Computed values

[HSE06 with spin-orbit coupling] RbAgGeF6 (P312, trigonal): computed band gap Eg = 4.87 eV
[HSE06] Zn2NI (Pnma, orthorhombic): computed band gap Eg = 2.93 eV
[HSE06] Sm2InTe (P4/mmm) (remark: 4f levels left out): computed band gap Eg = 0.00 eV
[HSE06] Tm5Pt2Te2 (Cmce, orthorhombic) (remark: 4f levels left out): computed band gap Eg = 0.00 eV
[HSEsol] Cu2BeSiTe4 (I-4): computed band gap Eg = 1.44 eV
[HSE06] ZnGaAsS (R3m, rhombohedral): computed band gap Eg = 1.84 eV
[r2SCAN] TiMn2Ga5 (I4/mmm, tetragonal): computed band gap Eg = 0.00 eV
[r2SCAN+rVV10] Cd2ZnTe3 (Imm2, orthorhombic): computed band gap Eg = 1.31 eV